DFT results

According to DFT (r2SCAN), Ni12 P7 Zr2 in No. 174 has a Zr 4d orbital occupancy per atom of 3.3, a Zr 4d-band center vs. E_F (occupied states) of -3.23 eV, a Ni 3d orbital occupancy per atom of 8.8, a Ni 3d-band center vs. E_F (occupied states) of -2.61 eV, a P 3p orbital occupancy per atom of 3.8 and a P 3p-band center vs. E_F (occupied states) of -5.73 eV.

At the r2SCAN+rVV10 shifted to the HSE06 gap level, Cl1 Cs1 H1 I1 in No. 6 shows a photon energy hν at the 1 per micron onset of direct absorption of 5.14 eV, a computed excess of the optical onset over the energy gap of 0.15 eV, a photon energy hν at the 10 per micron onset of direct absorption of 5.76 eV, an α at 589 nm (direct transitions only) of 0.00 per μm and an ideal PCE at 0.5 μm absorber thickness (direct transitions only) of 0.0 %.

According to DFT (r2SCAN), Ir2 Mg2 Si1 in No. 15 has an Ir-5d N(E_F) per eV per Ir atom of 0.21 and a Si-3p N(E_F) per eV per Si atom of 0.16.

According to hybrid DFT (HSE06), ordered Ge0.5Si0.5 in No. 12 has a computed band gap of 1.4 eV. As measured, Ge0.5Si0.5 (alloy, amorphous) has an optical gap of 1.43 eV (film, hydrogenated a-Si,Ge:H, about 50 at.% Ge, magnetron sputtered, Tauc plot).

At the r2SCAN+U level, F6 Lu1 Mn1 in No. 139 shows a computed band gap of 1.3 eV.

At the DFT (r2SCAN) level, Au3 Ba1 Si2 in No. 12 shows an interband ε_2 at 0.5 eV of 17, an interband ε_2 at 0.75 eV of 17, an interband ε_2 at 1 eV of 15, an interband ε_2 at 1.25 eV of 21, an interband ε_2 at 1.5 eV of 26 and an interband ε_2 at 2 eV of 19.

According to DFT (r2SCAN), B2 Co5 Mg2 Si1 in No. 127 (remark: metallic, and in good metals electrons carry most of the heat) has a ratio of bulk to shear moduli (K/G) of 1.57, a longitudinal speed of sound of 7.75 km s⁻¹, a sound velocity v_T (shear mode) of 4.55 km s⁻¹, a Debye-averaged speed of sound of 5.04 km s⁻¹, a Debye temperature of 693 K and a κ_L,min of 2.0 W/m-K.

According to DFT (r2SCAN), Ba2 Cu1 Pd4 Sb3 in No. 115 has a Ba-5d N(E_F) per eV per Ba atom of 0.45, a Pd-4d N(E_F) per eV per Pd atom of 0.34, a Cu-3d N(E_F) per eV per Cu atom of 0.12, a Sb-5s N(E_F) per eV per Sb atom of 0.034 and a Sb-5p N(E_F) per eV per Sb atom of 0.62.

At the r2SCAN+rVV10 level, Tl3La2ScTe6 in C2/m shows a Tl 6s orbital occupancy per atom of 1.9, a mean energy of the filled thallium 6s states measured from the valence band edge of -5.21 eV, a Tl 6p orbital occupancy per atom of 1.0, a La 5d orbital occupancy per atom of 1.8, a La 4f orbital occupancy per atom of 0.2 and a mean energy of the filled lanthanum 4f states measured from the valence band edge of -1.72 eV.

At the DFT (r2SCAN) level, PdIrVO6 in P-31c shows a m_e* of 0.81 m0.

At the DFT (r2SCAN) level, H1 Li1 O6 V2 in No. 15 shows an average QTAIM atomic volume of Li of 3.2 Å3, an average QTAIM atomic volume of V of 7.4 Å3, an average QTAIM atomic volume of O of 16.7 Å3 and an average QTAIM atomic volume of H of 1.2 Å3.

According to r2SCAN+rVV10, C13H18N2OS in Cc has a splitting of the top two valence bands of 0.04 eV.